Simulation summary

ethylcyclopentadienyl on the Rh(111) surface, supercell area of 1.01 nm²
functional: r²SCAN+rVV10//rev-vdW-DF2
remark: not checked against measurements; a forced packing, past saturation; the slab's lower magnetic state isn't used
ΔEf per adsorbate at 4.0 nm^-2 vs. CH₄(g) and H₂(g), mean: 6.46 eV

SiF(ads) on Mo(111), supercell area of 1.2 nm²
functional: rev-vdW-DF2
average formation energy per adsorbate at a coverage of 12.5 nm⁻², relative to gas-phase HF, SiH₄ and H₂: -2.37 eV

hydrogen adatom layer on the RuAl(110) surface exposing both aluminum and ruthenium, supercell area of 1.01 nm²
functional: r²SCAN+rVV10//rev-vdW-DF2
remark: not checked against measurements; the slab's lower magnetic state isn't used
E_form per adsorbate (mean, 15.8 nm⁻², H₂(g) reference): -0.66 eV
E_form per adsorbate (mean, 17.8 nm⁻², H₂(g) reference): -0.62 eV
E_form per adsorbate (mean, 21.7 nm⁻², H₂(g) reference): -0.57 eV
E_form per adsorbate (mean, 23.7 nm⁻², H₂(g) reference): -0.54 eV

overlayer of SiCl on Si-terminated NiSi₂(111), supercell area of 1.15 nm²
functional: optB88-vdW//rev-vdW-DF2
remark: not checked against measurements; lies above a mixture of thinner and denser layers in rev-vdW-DF2
average formation energy per adsorbate at a coverage of 1.7 nm⁻², relative to gas-phase SiH₄, HCl and H₂: -1.10 eV
average formation energy per adsorbate at a coverage of 6.1 nm⁻², relative to gas-phase SiH₄, HCl and H₂: -1.09 eV
average formation energy per adsorbate at a coverage of 9.5 nm⁻², relative to gas-phase SiH₄, HCl and H₂: -0.90 eV

molybdenum adatom layer on the silicon-terminated (112) surface of the tetragonal polymorph of MoSi₂, supercell area of 1.24 nm²
functional: optB88-vdW//rev-vdW-DF2
remark: not checked against measurements
average formation energy per adsorbate at a coverage of 0.8 nm⁻², relative to bulk Mo: 0.71 eV
average formation energy per adsorbate at a coverage of 3.2 nm⁻², relative to bulk Mo: 0.60 eV
average formation energy per adsorbate at a coverage of 4.8 nm⁻², relative to bulk Mo: 0.57 eV
average formation energy per adsorbate at a coverage of 6.5 nm⁻², relative to bulk Mo: 0.58 eV
average formation energy per adsorbate at a coverage of 17.7 nm⁻², relative to bulk Mo: 0.58 eV
average formation energy per adsorbate at a coverage of 19.4 nm⁻², relative to bulk Mo: 0.59 eV

N(CH₃)₂ adsorbed on Al/Rh-terminated RhAl(110), supercell area of 1.01 nm²
functional: optB88-vdW//rev-vdW-DF2
remark: not checked against measurements; the surface itself rearranges; a forced packing, past saturation
average formation energy per adsorbate at a coverage of 6.9 nm⁻², relative to gas-phase CH₄, NH₃ and H₂: 2.46 eV

CH₃O adsorbed on N/Ti-terminated TiN(100), supercell area of 1.07 nm²
functional: optB88-vdW//rev-vdW-DF2
remark: not checked against measurements; the surface itself rearranges; a forced packing, past saturation
average formation energy per adsorbate at a coverage of 12.1 nm⁻², relative to gas-phase CH₄, H₂O and H₂: 0.59 eV

an adlayer of atomic C on Al-terminated Al3Ta(110), 1.4 nm² cell
functional: r²SCAN+rVV10//rev-vdW-DF2
remark: not checked against measurements
ΔEf per adsorbate at 0.7 nm^-2 vs. CH₄(g) and H₂(g), mean: 2.85 eV